Computed values

We ran r2SCAN+rVV10 on interstitial Ta in BiSbTe3 (P2/m) (an ordered alloy) (remark: the spin is unsure; a lower state may be missing; this charge state isn't settled) and found that its local moment on the Ta atom (charge +2, in its PAW sphere) is 0.51 μB and its local moment on the Ta atom (charge +1, in its PAW sphere) is 0.86 μB.